According to r²SCAN, BaCuSi (P63/mmc, No. 194) has a formation energy per atom of -0.31 eV per atom.

According to HSEsol, Ca7Ag16SnTe16 (P-3m1, No. 164) has a formation energy per atom of -0.75 eV per atom.

At the r²SCAN+rVV10 level, ScGeSi (Cmcm, No. 63) shows a formation energy per atom of -0.58 eV per atom.

At the HSEsol level, Cs4Sc4NbP7S28 (P1, No. 1) shows a formation energy per atom of -1.03 eV per atom.

At the r²SCAN+rVV10 level, Cd4Se3S (Pmn21, No. 31) shows a formation energy per atom of -0.74 eV per atom.

At the r²SCAN level, Hf3CuO (Cmcm) shows a formation energy per atom of -1.21 eV per atom.

At the r²SCAN+rVV10 level, Zr6N (P-31m) shows a formation energy per atom of -0.59 eV per atom.

According to r²SCAN+rVV10, CaHgPb (P63mc, No. 186) has a formation energy per atom of -0.53 eV per atom.

According to r²SCAN0, Hf7RuO16 (R-3m, No. 166) has a formation energy per atom of -3.41 eV per atom.

According to r²SCAN+rVV10, In2BiS (I41/amd, No. 141) has a formation energy per atom of -0.29 eV per atom.

At the r²SCAN level, BaSr2O3 (P-3m1) shows a formation energy per atom of -2.89 eV per atom.

At the r²SCAN level, Sc6AsS5 (C2/m, No. 12) shows a formation energy per atom of -2.03 eV per atom.

According to revTPSS, ScNbSi (P4/nmm) has a formation energy per atom of -0.71 eV per atom.

At the r²SCAN+rVV10 level, SrRhSn4 (Cmcm) shows a formation energy per atom of -0.51 eV per atom.

At the r²SCAN+rVV10 level, Cu3SbTe4 (I-42m) shows a formation energy per atom of -0.07 eV per atom.

At the r²SCAN+rVV10 level, Ge2Te2S (Fdd2, No. 43) shows a formation energy per atom of -0.14 eV per atom.